First-principles data

When Nb on Y's site in rhombohedral YOF in R-3m is calculated with HSE06, the shortest Nb–O bond length, q = -2 is 2.05 Å, the displacement of Nb from the lattice site in charge state -2 is 0.84 Å, the shortest Nb–O bond length, q = -3 is 2.17 Å and the displacement of Nb from the lattice site in charge state -3 is 0.88 Å.
We ran r2SCAN on Nb replacing Cu in cuprite (Cu₂O) (remark: this charge state isn't settled) and found that its shortest Nb–O bond length, q = +2 is 1.98 Å and its displacement of Nb from the lattice site in charge state +2 is 0.02 Å.
When Nb replacing La in cubic La₂O₃ (24d site, 6-fold O coordination, mean distance 2.45 Å) is calculated with HSE06, the shortest Nb–O bond length, q = -1 is 1.97 Å, the displacement of Nb from the lattice site in charge state -1 is 0.81 Å, the shortest Nb–O bond length, q = -2 is 1.97 Å and the displacement of Nb from the lattice site in charge state -2 is 0.80 Å.